DFT results

[DD-PBE0 on HSE06 geometries] bixbyite In2O3 (Ia-3, no. 206), Ni_In center, charge -1, spin 1, on the In site with 6 O at a mean 2.18 Å, about S6 symmetry, nucleus: In with 6 O at 2.15 to 2.23 Å, 3.3 Å from the atom with the most spin, mean of 6 alike (remark: the isotropic part lacks core polarization): indium-115 isotropic HFC constant = -11.3 MHz, b(¹¹⁵In) (A∥ = a + 2b) = -0.30 MHz